Formula; Symmetry; System; Method; Result
Ca2 Cl5 Rb1; Immm; +2.4% [010]/[100] shear strain; PBEsol; "E(ε) − E(0) 0.361 meV per atom; tangential stress 0.184 GPa"
Mg2CdZnO4; I-42m; +2.4% biaxial strain in the (001) plane, other dimensions held; AM05; "E(ε) − E(0) 10.77 meV per atom; avg. in-plane stress (+ = tension) 5.345 GPa"
HfZr2TiO8; P-42m; -0.5% biaxial strain in the (100) plane; r2SCAN; "E(ε) − E(0) 0.753 meV per atom; avg. in-plane stress (+ = tension) -2.244 GPa"
TeO3; R-3c; -3% biaxial strain in the (11-20) plane; MS-B86bl; "E(ε) − E(0) 22.43 meV per atom; avg. in-plane stress (+ = tension) -9.881 GPa"
Al3 In3 N1 P5; P3m1; uniaxially strained by +1.5% along [1-100]; r2SCAN+D4; "E(ε) − E(0) 1.635 meV per atom; stress along the uniaxial loading direction (positive for tension) 1.708 GPa"
BiSbSTe2; Cm; -1% uniaxial strain along [010]; rVV10; "E(ε) − E(0) 0.548 meV per atom; stress along the uniaxial loading direction (positive for tension) -0.552 GPa"
Mg2 N2 Sr1; P-3m1; uniaxially strained by +1.5% along [1-100]; AM05; "E(ε) − E(0) 1.563 meV per atom; stress along the uniaxial loading direction (positive for tension) 2.425 GPa"
Bi1 Ga1 O3; Pcca; uniaxially strained by +2.4% along [001]; PBEsol; "E(ε) − E(0) 1.548 meV per atom; stress along the uniaxial loading direction (positive for tension) 1.494 GPa"
H2 I1 La1; P-3m1; +1.8% [11-20]/[0001] shear strain; vdW-DF3-opt2; "E(ε) − E(0) 0.187 meV per atom; tangential stress 0.163 GPa"
Mg2Si; Fm-3m; +1% biaxial strain in the (001) plane; LDA; "E(ε) − E(0) 1.699 meV per atom; avg. in-plane stress (+ = tension) 1.344 GPa"
Ca3 Mg1 O4; Cmmm; uniaxially strained by +1.6% along [001]; MACE-MPA-0+D3(BJ) (machine-learned potential); "E(ε) − E(0) 1.873 meV per atom; stress along the uniaxial loading direction (positive for tension) 2.920 GPa"
orthorhombic tin monosulfide; Pnma; biaxially strained by +2% in the (100) plane; r2SCAN; "E(ε) − E(0) 4.230 meV per atom; avg. in-plane stress (+ = tension) 1.308 GPa"
As2 Ba1 Ge1 O8; C2/m; biaxially strained by -3% in the (001) plane; rMS-RPBEl; "E(ε) − E(0) 16.15 meV per atom; avg. in-plane stress (+ = tension) -5.536 GPa"
Ge1 Si7; P-4m2; biaxially strained by +1.5% in the (001) plane; PBEsol; "E(ε) − E(0) 4.536 meV per atom; avg. in-plane stress (+ = tension) 2.359 GPa"
Ba2 Ca1 S4 Sr1; P2/m; uniaxial [100] strain of +2.25%, laterally clamped; r2SCAN; "E(ε) − E(0) 3.791 meV per atom; stress along the uniaxial loading direction (positive for tension) 1.818 GPa"
Bi2 O1 S2; P4/nmm; +6.75% [001]/[100] shear strain; PET-OMat-S+D3(BJ) (machine-learned potential); "E(ε) − E(0) 4.631 meV per atom; tangential stress 1.027 GPa"